We ran PBEsol+SOC on the Ti-Nb-Al compound TiNb2Al (No. 131) (in the unit cell of TiNb2Sn) and found that its density of states within about 0.2 eV of the Fermi level is 1.526 states/eV per atom.
When Pd5Ag2Se (palladium silver selenide) (No. 107) is calculated with HSE03+SOC, the density of states within about 0.2 eV of the Fermi level is 0.309 states/eV per atom.
When HfTaC2 (hafnium tantalum carbide) (No. 166) is calculated with LDA, the density of states within about 0.2 eV of the Fermi level is 0.287 states/eV per atom and the mean Fermi velocity is 7.254 10⁵ m/s.
In experiments on unstrained Fe3Al (Fm-3m), the ordered moment is 2.14 μB (for Fe, Fe I site). We ran PBEsol+SOC on the Fe-Al compound Fe3Al (No. 225) (-0.75% uniaxial strain parallel to [110]) and found that its density of states within about 0.2 eV of the Fermi level is 0.893 states/eV per atom, its largest spin moment on one atom is 2.301 μB and its largest orbital moment on one atom, in size is 0.059 μB.
We ran LDA on the Mo-Ir-Pt compound Mo2IrPt5 (No. 38) (ε_biax = +2% in the (001) plane, all other strains zero) and found that its density of states within about 0.2 eV of the Fermi level is 0.803 states/eV per atom.
We ran MGGAC on ordered BaIn2.5Al1.5 (No. 115) (+0.75% (001) biaxial strain) (remark: doubtful) and found that its density of states within about 0.2 eV of the Fermi level is 0.244 states/eV per atom.
We ran vdW-DF-cx on the Zr-Rh-Ga compound ZrRhGa (No. 189) and found that its density of states within about 0.2 eV of the Fermi level is 0.601 states/eV per atom.
When the Fe-Mn-Ga compound Fe4MnGa5 (No. 123) is calculated with v2-sregTM, the density of states within about 0.2 eV of the Fermi level is 0.936 states/eV per atom, the spin polarisation near the Fermi level is -68.01 % and the largest spin moment on one atom is 2.353 μB.
We ran PBEsol on zinc-blende CoN and found that its density of states within about 0.2 eV of the Fermi level is 0.719 states/eV per atom and its mean Fermi velocity is 4.985 10⁵ m/s.
When Nb2CrMo (P4/mmm) is calculated with r²SCAN+rVV10, the density of states within about 0.2 eV of the Fermi level is 0.745 states/eV per atom and the mean Fermi velocity is 6.234 10⁵ m/s.
We ran r2SCAN on LaCu2Ga2 (P4/nmm) (on the lattice of LaRh2Ga2) and found that its density of states within about 0.2 eV of the Fermi level is 0.592 states/eV per atom.
When the Nb-Ru-Ir-Cu compound NbRuIrCu (No. 47) (+1.2% (001) biaxial strain) is calculated with r2SCAN, the density of states within about 0.2 eV of the Fermi level is 0.893 states/eV per atom, the mean Fermi velocity is 2.972 10⁵ m/s, the energy relative to the unstrained cell is 4.152 meV/atom and the mean in-plane stress, positive in tension is 4.097 GPa.